First-principles data

r2SCAN predicts that Zr5Ni [Cm] has a hyperbolic spectral bandwidth Δ(ħω) of 0.00 eV and a mean imaginary part of the interband dielectric function from 800 to 2500 nm of 55. r2SCAN gives LaAuGa3 [I4mm] a hyperbolic spectral bandwidth Δ(ħω) of 0.00 eV and a mean imaginary part of the interband dielectric function from 800 to 2500 nm of 44. r2SCAN gives Y5Ir3 [P63/mcm] a hyperbolic spectral bandwidth Δ(ħω) of 0.00 eV and a mean imaginary part of the interband dielectric function from 800 to 2500 nm of 44. r2SCAN gives Mg3HfPt2 [Pmc21] a hyperbolic spectral bandwidth Δ(ħω) of 0.00 eV and a mean imaginary part of the interband dielectric function from 800 to 2500 nm of 50. r2SCAN gives Mg4Pd3Ga [P4/mmm] a hyperbolic spectral bandwidth Δ(ħω) of 0.00 eV and a mean imaginary part of the interband dielectric function from 800 to 2500 nm of 40. r2SCAN+rVV10 gives Sn4SbTe2S [P2/m] a hyperbolic spectral bandwidth Δ(ħω) of 0.00 eV and a mean imaginary part of the interband dielectric function from 800 to 2500 nm of 32. r2SCAN gives La4Co2Pd [I-42d] a hyperbolic spectral bandwidth Δ(ħω) of 0.00 eV and a mean imaginary part of the interband dielectric function from 800 to 2500 nm of 47. r2SCAN gives Ca2Pd [I4/mcm] a hyperbolic spectral bandwidth Δ(ħω) of 0.00 eV and a mean imaginary part of the interband dielectric function from 800 to 2500 nm of 35.